## cubic yttrium hypocarbide (Y2C) (No. 227)
r²SCAN results
states at the Fermi level: 0.61 per eV per atom

## Ca2Zn3Ga (Cm)
r²SCAN results
states at the Fermi level per eV per atom of its element (Ca 3d): 0.47
states at the Fermi level per eV per atom of its element (Zn 3d): 0.006
states at the Fermi level per eV per atom of its element (Ga 4s): 0.025
states at the Fermi level per eV per atom of its element (Ga 4p): 0.37

## tetragonal Sr3PbCl8 (No. 139)
r2SCAN shifted to the HSE06 gap + SOC results
onset of direct absorption at 1 per μm: 4.92 eV
theoretical onset above band gap: 0.38 eV
onset of direct absorption at 10 per μm: 4.95 eV
direct absorption at 589 nm: 0.00 per μm
efficiency of an ideal solar cell 0.5 μm thick by direct absorption: 0.0 %

## EuRu2GeAs (I4mm)
r²SCAN results
nearest neighbours (Ru–As): 2.42 Å
nearest neighbours (Ru–Ge): 2.43 Å
nearest neighbours (Eu–As): 3.30 Å

## Bi2GaAlO6 (P21/c)
r²SCAN results
bulk over shear modulus: 2.11
longitudinal sound speed: 5.83 km/s
transverse sound speed: 3.14 km/s
mean sound speed: 3.51 km/s
Debye temperature: 466 K
minimum lattice thermal conductivity: 1.3 W/(m K)

## hexagonal Zr2Cr30P19 (No. 174)
r²SCAN results
remark: metallic, and in good metals electrons carry most of the heat
bulk over shear modulus: 1.12
longitudinal sound speed: 6.52 km/s
transverse sound speed: 4.16 km/s
mean sound speed: 4.58 km/s
Debye temperature: 582 K
minimum lattice thermal conductivity: 1.5 W/(m K)

## rhombohedral Hf4AuC2N (No. 166)
r²SCAN results
wavelength (dip in reflectance): 600 nm
reflectance (dip in reflectance): 37 %

## triclinic C4H4CuIN2S (No. 2)
r2SCAN+rVV10 results
theoretical least direct gap with spin-orbit coupling: 0.89 eV

## orthorhombic Ag3Au5 (No. 25)
r²SCAN results
electrons per atom (filled shells, Ag 4d): 9.9
band centre from the Fermi level (filled shells, Ag 4d): -4.63 eV
electrons per atom (filled shells, Au 5d): 9.8
band centre from the Fermi level (filled shells, Au 5d): -4.28 eV

## tetragonal Y5Ir4Sn (No. 123)
r²SCAN results
states at Fermi level with spin-orbit coupling: 0.31 per eV per atom

## orthorhombic Mg4Co (No. 72)
r²SCAN results
mean Bader basin volume (Mg): 14.1 Å³
mean Bader basin volume (Co): 40.8 Å³

## Ca3SeS2 (Immm)
r²SCAN results
volume: 24.1 Å³/atom

## monoclinic TlRuF5 (No. 15)
r²SCAN results
sizes of spin moments (with spin-orbit coupling, Ru): 1.14 μB

## tetragonal Hf2NbCu (No. 123)
r²SCAN results
nearest neighbours (Hf–Cu): 2.85 Å
nearest neighbours (Hf–Nb): 2.91 Å

## hexagonal YCuGa (No. 194)
r²SCAN results
states at the Fermi level per eV per atom of its element (Y 4d): 0.70
states at the Fermi level per eV per atom of its element (Cu 3d): 0.15
states at the Fermi level per eV per atom of its element (Ga 4s): 0.009
states at the Fermi level per eV per atom of its element (Ga 4p): 0.60

## YPd6Si4 (P-6m2)
r²SCAN results
states at the Fermi level: 0.37 per eV per atom